Computed values

Calculations on VMo2Cr3 (Cmmm, no. 65) with DFT-r2SCAN yield an avg. Im ε_inter for λ from 800 to 2500 nm of 26.

With DFT-r2SCAN, we obtain for Pd4Cu3Si (I4/mmm) an avg. Im ε_inter for λ from 800 to 2500 nm of 34.

With r²SCAN+rVV10, we obtain for Y6SnAs2Se3 (C2/m) an avg. Im ε_inter for λ from 800 to 2500 nm of 4.7.

Calculations on V2NiGa (Immm, no. 71) with DFT-r2SCAN yield an avg. Im ε_inter for λ from 800 to 2500 nm of 43.

With DFT-r2SCAN, we obtain for Mg2Rh5GaB2 (P4/mbm, no. 127) an avg. Im ε_inter for λ from 800 to 2500 nm of 31.

Calculations on Ta5Cu4Ge4 (I4/m, no. 87) with DFT-r2SCAN yield an avg. Im ε_inter for λ from 800 to 2500 nm of 37.

With DFT-r2SCAN, we obtain for Hf5ZrAl3 (P6_3/mcm, no. 193) an avg. Im ε_inter for λ from 800 to 2500 nm of 24.

With DFT-r2SCAN, we obtain for BaRhGe (P21/c) an avg. Im ε_inter for λ from 800 to 2500 nm of 23.

Calculations on Ti2Ta2NbC5 (R3m) with DFT-r2SCAN yield an avg. Im ε_inter for λ from 800 to 2500 nm of 22.

With DFT-r2SCAN, we obtain for MgAg3Ga3 (R-3) an avg. Im ε_inter for λ from 800 to 2500 nm of 21.

Calculations on InHf3N2 (P6_3/mmc, no. 194) with DFT-r2SCAN yield an avg. Im ε_inter for λ from 800 to 2500 nm of 33.

Calculations on Co2FeAl (P4/mmm, no. 123) with DFT-r2SCAN yield an avg. Im ε_inter for λ from 800 to 2500 nm of 25.